AgPd6Mn2 (001) surface (No. 12), t_film = 7.8 Å
functional: r²SCAN+rVV10
remark: not the ground state
density of states within about 0.2 eV of the Fermi level: 0.581 states/eV per atom
spin polarisation near the Fermi level: -26.01 %
largest spin moment on one atom: 4.335 μB

Mo8W2Ta (001) surface (No. 12), t_film = 11.9 Å
functional: HSE
density of states within about 0.2 eV of the Fermi level: 0.489 states/eV per atom

BaLa2Se3 (P-3m1), (10-10) surface, 15.0 Å film
functional: HSE12
density of states within about 0.2 eV of the Fermi level: 0.396 states/eV per atom

IrGe2 (Fm-3m), (110) surface, 8.4 Å film
functional: r²SCAN
density of states within about 0.2 eV of the Fermi level: 0.467 states/eV per atom

ZnAgZr4 (110) surface (No. 123), t_film = 6.9 Å
functional: GGA-PBEsol
density of states within about 0.2 eV of the Fermi level: 1.357 states/eV per atom

Ti3Ru2 (P4/mmm)
functional: HSEsol
density of states within about 0.2 eV of the Fermi level: 0.390 states/eV per atom

NiNbAs, film, in (100) orientation,, approx. thickness 9 Å, P instead of the outermost As
functional: HISS+SOC
density of states within about 0.2 eV of the Fermi level: 0.341 states/eV per atom

In3Se (No. 166)
functional: r²SCAN
density of states within about 0.2 eV of the Fermi level: 0.360 states/eV per atom
mean Fermi velocity: 8.955 10⁵ m/s

Zn3Cu2PtHf3 (10-10) surface (No. 189), t_film = 17.7 Å
functional: r²SCAN
density of states within about 0.2 eV of the Fermi level: 0.759 states/eV per atom

AlPd2Sc4 (No. 166)
functional: MS-B86bl
density of states within about 0.2 eV of the Fermi level: 0.766 states/eV per atom

FeB2, film, in (10-10) orientation,, approx. thickness 10 Å, Co instead of the outermost Fe
functional: GGA-PBEsol
density of states within about 0.2 eV of the Fermi level: 0.478 states/eV per atom

CuNiCo4 (11-20) surface (No. 156), t_film = 7.4 Å
functional: HSE
remark: doubtful: the run may have ended in a false, metastable or unconverged electronic or spin state
density of states within about 0.2 eV of the Fermi level: 0.243 states/eV per atom
spin polarisation near the Fermi level: 15.80 %
largest spin moment on one atom: 2.184 μB